Calculated properties

H2O adsorbed on bare Ge(100), with buckled dimers (p(2×2)), coverage 0.78 per nm², intact by RPA+rSE@PBEsol//r²SCAN+rVV10 (remark: this method missed its lab check) => ΔE_ads (negative means binding) -0.58 eV
HCO on the Co/Si-terminated (110) surface of CoSi2 by RPBE//rev-vdW-DF2 (remark: the same calculation in rev-vdW-DF2 missed its lab check) => formation energy relative to CH4(g), H2O(g) and H2(g) 1.85 eV
EI fragmentation FeO(OH)2 + e⁻ → [OH]⁺ + FeO(OH) + 2e⁻ (gas phase) by r²SCAN-D4//ωB97X-D3(BJ) (remark: not checked against measurements; the double hybrid and the other functionals disagree; a ground state's spin is unsure) => thermochemical reaction threshold ΔE(0 K) 16.41 eV
substitutional Nb on the W site with an adjacent H adatom in freestanding single-layer 2H-WSe2 by r²SCAN+rVV10 (remark: the same atoms are lower as another defect; not checked against measurements) => binding energy of the complex (neutral defects, positive means attraction) 1.41 eV